DFT results

monoclinic Al5CdGa5O16 in Cm, No. 8, substitutional Ge on the Ga site (Ge_{Ga}) (site 3 of 4), substituted fraction x = 1/5 / PBEsol (remark: doubtful) / total spin magnetic moment of the cell: 0.125 μ_B / maximum local spin moment: 0.031 μ_B
tetragonal Al3GaY2Zn4 in P-4m2, No. 115, neutral interstitial Y (Y_{i}), periodic cell with 30 atoms / PBEsol / D(E) averaged from about 0.4 eV below to about 0.4 eV above EF: 0.323 states/eV per atom
tetragonal HfMg3Pd4 in P4/mmm, No. 123, neutral Mg antisite on the Pd site (Mg_{Pd}) (next to 8 Mg and 6 Pd), 32-site supercell, all Δμ = 0 relative to the elemental phases / PBEsol / formation energy: 1.27 eV
orthorhombic Ag2Cu7 in Immm, No. 71, (110)-oriented surface, 8.4 Å thick layer / r2SCAN / mean nearest-neighbour (NN) spacing: 2.499 angstrom / slab thickness d between the centres of the outermost atoms: 6.561 angstrom / shortest interatomic distance d_min: 2.443 angstrom
monoclinic AlGaPSb in Pm, No. 6 / vdW-DF2 / formation energy: -0.37 eV atom⁻¹
orthorhombic AuIn in Cmcm, No. 63, (001)-oriented surface, 6.4 Å thick layer / r2SCAN / surface energy σ: 0.83 J/m²
Ba2Ag4Sn3Bi in P-4m2, neutral Ba-on-Ag antisite (site 2 of 3), 30-atom cell / r²SCAN+SOC / D(E) averaged from about 0.4 eV below to about 0.4 eV above EF: 0.449 states/eV per atom
TaTi3Mo2 in P4/mmm / MACE-MPA-0 (machine-learned potential) / single-crystal elastic constant C44: 20.41 GPa / νH: 0.380 / longitudinal wave speed cL in a polycrystal: 4.563 km s⁻¹ / polycrystalline transverse sound velocity: 2.007 km s⁻¹ / Debye temperature from elastic constants: 263.4 K
In3Ga3P4As2 in Pmm2 / HSE06 / calculated largest Eg near the Fermi energy: 1.281 eV / calculated electronic gap between occupied and empty levels: 1.281 eV
SrScCuTe3 in Cmcm / r2SCAN / directionally averaged hole effective mass (harmonic mean): 0.308 m_0
V2CdBr6, Ti substituting for V in a sheet, 1 in 10 / MACE-MPA-0 (machine-learned potential) / energy of substitution: -0.60 eV
tetragonal CoO6OsSr2, (100)-oriented surface, 11.0 Å thick layer / PBEsol (remark: doubtful) / magnetic moment per atom: 0.27 μB per atom
Cs3F2Cl in P-3m1 / PBEsol / single-crystal elastic constant C33: 30.82 GPa / single-crystal elastic constant C44: 13.07 GPa / νH: 0.314 / longitudinal wave speed cL in a polycrystal: 2.760 km s⁻¹ / polycrystalline transverse sound velocity: 1.439 km s⁻¹ / Debye temperature from elastic constants: 153.4 K
Nb5Si3 in P63/mcm, Fe substituting for Si, 1 in 12 / PBEsol / energy of substitution: 1.83 eV
tetragonal IrTa in I4_1/amd, No. 141, substitutional Ti on the Ta site (Ti_{Ta}), substituted fraction x = 1/18 / r2SCAN / a-axis lattice constant: 3.895 angstrom / c lattice constant: 8.366 angstrom / ⟨dNN⟩ (dopant site, 12-fold coordination): 2.810 angstrom / relative change in mean atomic volume: -0.338 %
tetragonal CNiPtY2 in P4/mmm, No. 123, substitutional Au on the Ni site (Au_{Ni}), substituted fraction x = 1/6 / r2SCAN / energy of substitution: 0.93 eV
orthorhombic Co6TaTi in Pmm2, No. 25 / PBEsol+DMFT / long-time d-shell moment in the paramagnet (maximum over sites): 0.544 μ_B / largest instantaneous d-electron local moment: 1.611 μ_B / mass enhancement m*/m: 1.775
Fe3Co4Pt2Ni in P4mm, neutral Ni vacancy, 40-atom cell, from the pure elements / PBEsol / formation energy: 1.21 eV
monoclinic BiIn4 in C2/m, No. 12, (001)-oriented surface, 11.0 Å thick layer / PBEsol / mean nearest-neighbour (NN) spacing: 3.170 angstrom / slab thickness d between the centres of the outermost atoms: 9.841 angstrom / shortest interatomic distance d_min: 3.112 angstrom
orthorhombic B3TaV in Cmcm, No. 63, (001)-oriented surface, 7.6 Å thick layer / r2SCAN / surface energy σ: 3.25 J/m²
A15 Ta3Au in Pm-3n, Pt substituting for Ta, 1 in 24 / OFR2 (remark: doubtful: it includes the strain energy of another functional's geometry) / energy of substitution: -0.88 eV
trigonal LuN2Y in P-3m1, No. 164 / PET-OMAD-S (machine-learned potential) / formation energy: -1.75 eV atom⁻¹
Ag2GeSeTe2 in Cm, Pb substituting for Ge, 1 in 6 / LDA / calculated electronic gap between occupied and empty levels: 0.000 eV
LaAg6Al6 in C2/m, neutral La interstitial, 26-atom cell / HSE06 / D(E) averaged from about 0.4 eV below to about 0.4 eV above EF: 0.292 states/eV per atom
monoclinic Nb2PdS2Se4 in C2/m, No. 12 / r²SCAN+rVV10 / D(E) averaged from about 0.4 eV below to about 0.4 eV above EF: 0.172 states/eV per atom
rhombohedral CuRu3Ta2Ti2 in R3m, No. 160, (11-20)-oriented surface, 10.9 Å thick layer / PBEsol / surface energy σ: 2.32 J/m²
orthorhombic Br4CsF4Rb3 in Amm2, No. 38 / SevenNet-l3i5 (machine-learned potential) / VRH shear modulus G: 6.58 GPa / polycrystalline Young's modulus (Hill): 17.39 GPa / largest normal-mode wavenumber at the simulation cell's Brillouin-zone center: 293.7 1/cm / ΔE_mix vs. I4/mmm RbBrF and I4/mmm CsBrF: 3.913 meV atom⁻¹ / νH: 0.320 / longitudinal wave speed cL in a polycrystal: 2.610 km s⁻¹
cubic Al2NY6 in Fm-3m, No. 225, neutral vacancy on the Al sublattice (V_{Al}), 36-site supercell, all Δμ = 0 relative to the elemental phases / PET-OMat-S (machine-learned potential) / formation energy: 2.74 eV
tetragonal Al3Ba2In5 in P-4m2, No. 115 / LDA (remark: doubtful: it includes the strain energy of another functional's geometry) / formation energy: -0.36 eV atom⁻¹
Ca2MgPt2 in Immm, (100) surface, 6.4 Å film / PBEsol / D(E) averaged from about 0.2 eV below to about 0.2 eV above EF: 0.489 states/eV per atom
tetragonal Au8Cr in I4/mmm, No. 139, (100)-oriented surface, 8.6 Å thick layer / r2SCAN / D(E) averaged from about 0.2 eV below to about 0.2 eV above EF: 0.340 states/eV per atom / degree of spin polarisation around EF: 18.47 % / maximum local spin moment: 3.923 μ_B
ScGa4Al3N8 in Cm, neutral Al vacancy (site 1 of 3), 32-atom cell / PBEsol (remark: doubtful: the cell, or its vacuum, may be too small for this result) / total spin magnetic moment of the cell: 1 μ_B / maximum local spin moment: 0.265 μ_B